DFT results

Calculations on the first transition state in the aqueous oxidation of the Ga-P bond of Ga(OH)₂(H₂O)-PH₂ (a cluster model of GaP) by H₂O₂ (1 further explicit water, etchant at 1 mol/L, multistep oxidation; at this point: Ga-O forms) with B3LYP-D4/C-PCM yield a Ga-P distance (bond to the leaving group) of 2.334 Å, a magnitude of the imaginary frequency of 64 cm-1, a Ga-O distance (forming bond) of 3.005 Å and an angle between the forming bond and the bond to the leaving group of 83 degrees.